Computed values

formula	case	theory	nearest-neighbor As-Sn distance (charge state 0) [Å]	off-center displacement of As (charge state 0) [Å]
tetragonal rutile SnO2	As substituting for O	HSE06 hybrid DFT	2.37	0.48